B and Gd co-doped wurtzite AlN (12.5% and 12.5% of cation sites, respectively), zero stress, one Al36B6Gd6N48 SQS supercell, best unconstrained minimum-energy path found for switching 48 f.u. by HSE06 on r2SCAN+rVV10 geometries (remark: 4f levels left out) => calculated band-gap energy (at the transition state) 3.5 eV
Sr-substituted Pbca Hf0.75Zr0.25O2 (antipolar orthorhombic), Sr/(all cations) = 6.25%, compensating O vacancy site fraction = 3.12%, no applied stress, one SQS realization with cell contents Hf23Zr7Sr2O62 by DFT (r2SCAN) (remark: not checked against measurements) => calculated band-gap energy (counting any defect levels) 4.5 eV
wurtzite ZnO with Ga on 12.5% of the cation sites and compensating vacancies on 6.25% of the cation sites, stress-free, one quasi-random Zn39Ga6O48 cell, uniform polarization reversal through the layered hexagonal structure by HSE06 on r2SCAN+rVV10 geometries => calculated band-gap energy (at the transition state) 2.8 eV
zinc blende Zn0.67Mg0.33O doped with 4.17% Ca on the cation sites, no applied stress, one SQS realization with cell contents Zn30Mg16Ca2O48 by HSE06 on r2SCAN+rVV10 geometries (remark: this method missed its lab check) => calculated band-gap energy (counting any defect levels) 3.3 eV
polar orthorhombic (Pca21) HfO2 with La on 6.25% of the cation sites and compensating vacancies on 1.56% of the O sites, (111) film at +1% biaxial strain, one quasi-random Hf30La2O63 cell, uniform polarization reversal with the polar and spacer layers swapping roles by HSE06 on r2SCAN+rVV10 geometries => calculated band-gap energy (at the transition state) 5.2 eV
TiO2/SnO2 superlattice (anatase structure, (100) orientation), 3 and 1 cation planes in turn, stress-free, space group Pmma by r2SCAN+rVV10 (remark: not checked against measurements) => calculated band-gap energy 2.6 eV
B3-type GaN with cation-site occupancies of 8.33% Li and 16.7% Ti, no applied stress, one SQS realization with cell contents Ga36Ti8Li4N48 by HSE06 on r2SCAN+rVV10 geometries (remark: this method missed its lab check) => calculated band-gap energy (counting any defect levels) 1.5 eV
Sc+W co-substituted HfO2 with the tetragonal P42/nmc structure (cation-site fractions: 12.5% Sc, 6.25% W), no applied stress, one SQS realization with cell contents Hf26Sc4W2O64 by DFT-PBEsol (remark: not checked against measurements; the tetragonal cell is distorted, and is tetragonal only on average) => calculated band-gap energy (counting any defect levels) 3.0 eV
antiparallel-oriented AlSe-on-HfSe2 heterobilayer (GaSe-type AlSe), AbC-BaaB, stacking notation starts at the bottom, capitals mark anions, common in-plane lattice imposed on the layers by rev-vdW-DF2 (remark: not checked against measurements) => calculated band-gap energy 0.5 eV
perovskite BaTiO3 with 2 Ca for Ba and 2 Hf for Ti in 8 formula units, one quasi-random cell, stress-free, space group Cm by HSE06 on r2SCAN+rVV10 geometries (remark: not checked against measurements) => calculated band-gap energy 4.0 eV
perovskite CaTiO3 with 4 Pb for Ca in 8 formula units, one quasi-random cell, stress-free, space group P42mc by DD-PBE0 on r2SCAN+rVV10 geometries (remark: not checked against measurements; functionals give different forms of the perovskite cell; one mode may be slightly unstable) => calculated band-gap energy 3.3 eV
ZrO2 in space group Pca2₁ (No. 29), film constrained in plane to the (101) net of the polar phase, biaxially strained by -1%, in its own energetically favored orientation by DFT (LDA) (remark: not checked against measurements) => calculated band-gap energy 3.9 eV
calcium and zirconium co-doped GaN, hexagonal BN-like polymorph with planarity enforced, 8.33% and 8.33% of cation sites respectively, wz (0001) in-plane lattice, ε_∥ = +2%, 1 SQS, Ga40Ca4Zr4N48 by r2SCAN+rVV10 (remark: the same calculation in HSE06 missed its lab check) => calculated band-gap energy (counting any defect levels) 1.7 eV
monoclinic P21/c HfO2 co-doped with Sc (6.25%) and V (6.25%) on the cation sublattice, no applied stress, one SQS realization with cell contents Hf28Sc2V2O64 by HSE06 on r2SCAN+rVV10 geometries (remark: not checked against measurements) => calculated band-gap energy (counting any defect levels) 3.1 eV
hafnium-doped wurtzite AlN (6.25% of the cation sites) with 2.08% compensating cation vacancies, (0001) film, equibiaxial strain -1%, one SQS realization (Al44Hf3N48), lowest unconstrained path found for polarization switching in 48 f.u. by HSE06 on r2SCAN+rVV10 geometries => calculated band-gap energy (at the transition state) 3.8 eV
centrosymmetric orthorhombic (Pbcn) Hf0.5Zr0.5O2 with Sr dopants on 6.25% and Ta dopants on 12.5% of the metal sites, no applied stress, one SQS realization with cell contents Hf13Zr13Ta4Sr2O64 by DFT (r2SCAN) (remark: not checked against measurements) => calculated band-gap energy (counting any defect levels) 4.3 eV